Calculated properties

ZrPo (space group P63/mmc) by N12 (remark: doubtful: the average over energy may be far from the value at the Fermi level itself, and can even change the other way) => DOS near EF (about ±0.2 eV) 0.519 states/eV per atom
bismuth selenide Bi2Se (space group P-3m1), shear strain of +0.75% between the [11-20] and [1-100] directions by r2SCAN+D3(BJ) (remark: doubtful: the k-mesh, or the interpolation on it, may be too coarse) => avg. NN distance rNN 2.969 Å, shortest Se–X distance (X in the first shell) 2.895 Å, maximum distance from Se to its first-shell neighbors 3.092 Å
SnGe3Se2Te2 (space group R3m) by rev-vdW-DF2 => ΔEf -0.22 eV atom⁻¹
NaOH (space group R3m) by PBEsol => lattice parameter a 3.747 Å, lattice constant c 7.387 Å, mass density 2.218 g cm⁻³ [measured: NaOH (Cmcm): density 2.03 g/cm³]
potassium yttrium indium iodide KYIn2I6 (space group R3) by SevenNet-l3i5 (machine-learned potential) => elastic constant C44 3.40 GPa, Poisson's ratio (Voigt–Reuss–Hill average) 0.323, polycrystalline P-wave velocity 1.399 km/s, speed of sound (shear waves, polycrystal) 0.715 km/s, Debye temperature from elastic constants 63.97 K
CrBrI2 (space group Cmcm) by r2SCAN (remark: not the ground state) => directionally averaged hole effective mass (harmonic mean) 1.500 m_0, largest single-site spin moment (m_max) 3.138 μ_B
tantalum boride TaB12 (space group Fm-3m) by BEEF-vdW => ΔEf -0.01 eV atom⁻¹
titanium tin platinum sulfide TiSnPtS6 (space group P3m1), under biaxial strain of -1.6% in the (0001) plane by rev-vdW-DF2 (remark: doubtful: the gap is so narrow that the bands may be inverted) => effective mass of electrons 0.76 m_0
ZrGe5N8 (space group I-4) by r2SCAN => theoretical lowest direct band-gap energy E_dir 1.804 eV
zinc iridium fluoride ZnIrF6 (space group R-3) by r2SCAN+D3(BJ) => net magnetization 0.12 μ_B/atom
Fe-Co-Ni compound Fe3CoNi4 (space group C2/m) by EAM (force field) => lowest Γ-point phonon frequency excluding acoustic modes (imaginary reported as negative) 118.9 cm^-1
C4H12Si (space group Pnma), 6 GPa by HSE06+D3 => theoretical lowest direct band-gap energy E_dir 8.016 eV